LAK on r²SCAN geometries predicts that a Zn atom (bonded to 4 O at 1.89 to 2.12 Å) in amorphous-phase InGaZnO4 (defect-free, melt-quenched sample 4) (remark: such values missed their lab check; a learned potential made the glass) has a QCC C_Q for Zn-67 of -30.6 MHz.